First-principles data

crystal, case, functional, remark, computed mean energy of the majority-spin Ge p level in the gap (above the valence band edge) [eV], computed bottom of the majority-spin Ge p level in the gap (above the valence band edge) [eV], computed top of the majority-spin Ge p level in the gap (above the valence band edge) [eV], occupancy of the majority-spin Ge p level in the band gap [%], share on Ge of the majority-spin Ge p level in the gap [%]
GaN (P63mc) with Ge on 2.78% of the N sites (1.2×10²¹ cm⁻³), "periodic array of neutral dopants, at the undoped r2SCAN lattice, no spin-orbit coupling", LAK on r2SCAN geometries, not checked against measurements; the valence band edge is ill-defined, 0.71, 0.28, 1.07, 100, 30